Q: What does r2SCAN ΔSCF give for the C<sub>O</sub>–Sr<sub>Zr</sub> pair in monoclinic zirconia (charge 0, on the O site with 3 Zr at 2.05 to 2.16 Å, atom: C with 2 O at 1.46 to 1.57 Å, 3 Zr at 2.18 to 2.45 Å and 1 Sr at 2.76 Å, part of the defect) (remark: such values missed their lab check; less sure, as charge may have moved towards the hole)?
A: The C 1s binding energy minus that of interstitial carbon in charge state +4 is -6.44 eV and the core-hole screening contribution to the C 1s binding-energy shift with respect to the carbon interstitial with charge +4 is -1.02 eV.